Calculated properties

LDA run on Mn2SiO4 (space group Pnma) (remark: in its own antiferromagnetic order) finished: net spin moment = 0.00 μ_B/atom